Simulation summary

According to RPBE//rev-vdW-DF2, the reaction Mo(PhEt)2* → Mo(cyclo[C(CHCH3)CHCHCHCHCH])(PhEt)* + H* on Mo(110) precovered with 9.1 NH per nm² (1.75 nm² cell, PhEt: ethylbenzene) (remark: the layer rearranges into a higher form than its reference, and a lower one may exist; any barrier to entering the layer is left out) has an energy of the activated complex relative to the reactant in the gas phase of 2.74 eV.

According to RPBE//rev-vdW-DF2, the reaction Rh(cod)(Cp)* → Rh(cyclo[CH2CH2CHCHCH2CHCHCH])(Cp)* + H* on Rh(111) precovered with 1.3 (Cp) per nm² (1.57 nm² cell, cod: 1,5-cyclooctadiene) (remark: any barrier to entering the layer is left out) has an energy of the activated complex relative to the reactant in the gas phase of 1.44 eV.